DFT results

tetragonal Th5OsTe4 (P4/m) / r2SCAN+rVV10 (remark: the magnetic order is undecided) / highest magnetic moment on any atom 0.33 μ_B / saturation magnetization 0.10 T / modulus of the electron spin polarization P(EF) 10 %
tetragonal Fe5Co2Ni (I4/mmm) / r2SCAN meta-GGA / highest magnetic moment on any atom 3.04 μ_B / saturation magnetization 2.38 T / modulus of the electron spin polarization P(EF) 56 % / lowest energy among non-FM spin configurations, referenced to FM 192 meV per magnetic atom
K3Ga2N3 (Cmcm) / r2SCAN meta-GGA / highest magnetic moment on any atom 0.38 μ_B / saturation magnetization 0.00 T / modulus of the electron spin polarization P(EF) 0.00 % / lowest energy among non-FM spin configurations, referenced to FM -20 meV per magnetic atom
Fe2VAl (F-43m) / r2SCAN meta-GGA / highest magnetic moment on any atom 2.68 μ_B / saturation magnetization 0.72 T / modulus of the electron spin polarization P(EF) 40 %